According to HSE06 on r2SCAN geometries, an O atom (bonded to 2 Ga and 2 Zn; 3.53 Å from the defect) at interstitial H (charge -1; as a hydroxyl; nearest metals Zn at 2.5 Å, Ga at 2.5 Å, Ga at 2.6 Å, Ga at 2.6 Å and Ga at 2.8 Å) in amorphous Ga-Zn mixed oxide with a molar Ga-to-Zn ratio of 5:1 (remark: such values missed their lab check; a learned potential made the glass; metals trap two of the electrons) has a ¹⁷O quadrupole coupling C_Q (eQV_zz/h) of 2.03 MHz.

At the LAK on r2SCAN geometries level, an O atom (bonded to 1 In, 2 Ga and 1 Zn; to 1 In and 2 Ga without the defect; 3.41 Å from the defect) at an O vacancy (charge 0; the missing O was bonded to 1 Ga and 2 Zn; nearest metals Zn at 1.5 Å, Ga at 1.7 Å, Zn at 1.9 Å, Ga at 3.2 Å and In at 3.6 Å) in amorphous In-Ga-Zn oxide (In:Ga:Zn = 1:4:1) (remark: such values missed their lab check; a learned potential made the glass; includes a lasting rearrangement of the glass) shows a ¹⁷O quadrupole coupling C_Q (eQV_zz/h) of 3.79 MHz.

At the HSE06 on r2SCAN geometries level, an O atom (bonded to 3 In and 1 Zn; 2.76 Å from the defect) at an O vacancy holding one H (charge +1; as H on metal; the missing O was bonded to 3 In and 1 Zn; nearest metals Zn at 2.0 Å, In at 2.1 Å, In at 2.2 Å, In at 2.8 Å and In at 3.5 Å) in amorphous In-Zn mixed oxide with a molar In-to-Zn ratio of 2:1 (remark: such values missed their lab check; a learned potential made the glass) shows a ¹⁷O quadrupole coupling C_Q (eQV_zz/h) of 2.64 MHz.

According to r2SCAN, an O atom (bonded to 1 Ga and 2 Zn; 2.96 Å from the defect) at interstitial H (charge -1; as H on metal; nearest metals Zn at 1.7 Å, Zn at 2.0 Å, Zn at 2.4 Å, Zn at 2.5 Å and Zn at 2.9 Å) in amorphous Ga-Zn oxide (Ga:Zn = 1:5) (remark: such values missed their lab check; a learned potential made the glass; usually not the lowest form at this charge) has a ¹⁷O quadrupole coupling C_Q (eQV_zz/h) of 5.17 MHz and an electric field gradient asymmetry parameter of 0.57.

At the LAK on r2SCAN geometries level, an O atom (bonded to 3 In and 1 Ga; 3.57 Å from the defect) at an O vacancy (charge +2; the missing O was bonded to 1 In, 1 Ga and 1 Zn; nearest metals Ga at 2.1 Å, Zn at 2.1 Å, In at 2.2 Å, Ga at 3.1 Å and Ga at 3.3 Å) in amorphous In-Ga-Zn oxide (In:Ga:Zn = 3:2:1) (remark: such values missed their lab check; a learned potential made the glass) shows a ¹⁷O quadrupole coupling C_Q (eQV_zz/h) of 2.33 MHz.

At the r2SCAN level, an O atom (bonded to 2 In and 1 Ga; 3.63 Å from the defect) at interstitial H (charge +1; as a hydroxyl; nearest metals In at 2.7 Å, In at 2.8 Å, In at 3.0 Å, Ga at 3.2 Å and Ga at 3.3 Å) in reduced-density amorphous InGaZnO4 (ρ = 5.53 g cm⁻³) (remark: such values missed their lab check; a learned potential made the glass; includes a lasting rearrangement of the glass) shows a ¹⁷O quadrupole coupling C_Q (eQV_zz/h) of 4.97 MHz and an electric field gradient asymmetry parameter of 0.36.

According to r2SCAN, an O atom (bonded to 4 In; 3.46 Å from the defect) at an O vacancy (charge +2; the missing O was bonded to 3 In; nearest metals In at 2.1 Å, In at 2.2 Å, In at 2.4 Å, In at 2.8 Å and In at 3.3 Å) in In2O3 in the amorphous state (remark: such values missed their lab check; a learned potential made the glass) has a ¹⁷O quadrupole coupling C_Q (eQV_zz/h) of -3.06 MHz and an electric field gradient asymmetry parameter of 0.23.

At the HSE06 on r2SCAN geometries level, an O atom (bonded to 2 In and 2 Zn; 2.83 Å from the defect) at an O vacancy holding one H (charge +1; as H on metal; the missing O was bonded to 2 In and 1 Zn; nearest metals Zn at 1.8 Å, In at 2.0 Å, In at 2.3 Å, In at 3.2 Å and Zn at 3.5 Å) in amorphous In-Zn oxide (In:Zn = 1:2) (remark: such values missed their lab check; a learned potential made the glass) shows a ¹⁷O quadrupole coupling C_Q (eQV_zz/h) of 3.48 MHz.

According to HSE06 on r2SCAN geometries, an O atom (bonded to 3 In and 1 Ga; 3.12 Å from the defect) at interstitial H (charge +1; as a hydroxyl; nearest metals Ga at 2.2 Å, In at 2.6 Å, In at 3.0 Å, Ga at 3.1 Å and In at 3.2 Å) in amorphous In-Ga mixed oxide with a molar In-to-Ga ratio of 3:1 (remark: such values missed their lab check; a learned potential made the glass) has a ¹⁷O quadrupole coupling C_Q (eQV_zz/h) of -2.14 MHz.

According to LAK on r2SCAN geometries, an O atom (bonded to 1 In and 2 Ga; 3.27 Å from the defect) at an O vacancy (charge +2; the missing O was bonded to 1 In and 2 Ga; nearest metals Ga at 2.1 Å, In at 2.3 Å, Ga at 2.4 Å, Ga at 3.0 Å and In at 3.5 Å) in amorphous In-Ga mixed oxide with a molar In-to-Ga ratio of 1:1 (remark: such values missed their lab check; a learned potential made the glass) has a ¹⁷O quadrupole coupling C_Q (eQV_zz/h) of 5.62 MHz.

According to LAK on r2SCAN geometries, an O atom (bonded to 3 Ga; 2.55 Å from the defect) at an O vacancy with one H 2.0 Å away (charge -1; as H on metal; the missing O was bonded to 3 In; the metals nearest to the vacant site are In at 1.7 Å, In at 1.7 Å, In at 2.2 Å, Ga at 3.6 Å and Ga at 3.6 Å) in amorphous In-Ga-Zn oxide (In:Ga:Zn = 3:1:2) (remark: such values missed their lab check; a learned potential made the glass; metals trap two of the electrons, and in HSE06 such forms are almost never as stable as charge +1) has a ¹⁷O quadrupole coupling C_Q (eQV_zz/h) of 5.58 MHz.

At the HSE06 on r2SCAN geometries level, an O atom (bonded to 2 Ga and 1 Zn; 2.80 Å from the defect) at an O vacancy holding one H (charge -1; as H on metal; the missing O was bonded to 2 In, 1 Ga and 1 Zn; nearest metals Zn at 1.9 Å, In at 2.3 Å, In at 2.3 Å, Ga at 2.5 Å and In at 3.4 Å) in amorphous InGaZnO_x (In/Ga/Zn molar ratio 1/2/1) (remark: such values missed their lab check; a learned potential made the glass; it may ionize in a larger cell; metals trap two of the electrons, and in HSE06 such forms are almost never as stable as charge +1) shows a ¹⁷O quadrupole coupling C_Q (eQV_zz/h) of 6.20 MHz.